First-principles data

r²SCAN+rVV10 gives a surface Pt atom (bonded to 9 Pt, and to N of the adsorbate; 0.2 Å above the adsorbate-free surface's top heavy atom) beside reacted SiMe3(NHSiMe3) (split into C5H16NSi2 (on Pt) and CH3 (on Pt)) on bare (111)-oriented platinum surface (adsorbed at an areal density of 0.94/nm²) (remark: other products may be lower) a shortest bond length Pt-Pt of 2.79 Å, a longest bond length Pt-Pt of 2.93 Å and a bond length Pt-N (to the adsorbate) of 2.18 Å.